- NaIrSi3 [I4mm]: SevenNet-0 (machine-learned potential) (remark: doubtful: it relaxed to a cell whose proportions differ from the given one's by over 8%) shear modulus (Hill average) 20.56 GPa, Young's modulus (Hill average) 57.68 GPa, elastic constant C11 127.8 GPa, elastic constant C12 60.32 GPa, elastic constant C13 100.2 GPa, elastic constant C33 157.9 GPa
- LaYO3 [P3m1]: PBEsol bulk modulus 133 GPa
- SnGe9 [Imm2], +2.25% uniaxial strain along [100]: LDA density of states within about 0.2 eV of the Fermi level 0.032 states/eV per atom
- Zr5C2N3 [R-3m]: PET-OMat-S (machine-learned potential) lowest optical phonon at the zone centre (negative if imaginary) 96.65 cm⁻¹